Task: estimate the MACE-MPA-0 (machine-learned potential) result for intermetallic Ti₅Ta₄Pt (P4/mmm, No. 123).
Answer: lowest ω_opt(Γ) (< 0 if imaginary) 37.59 cm-1